With PBE, we obtain for the (110) zinc-blende magnesium selenide surface (F4̄3m) (8.4 Å slab) an ionization potential (IP) of 6.25 eV.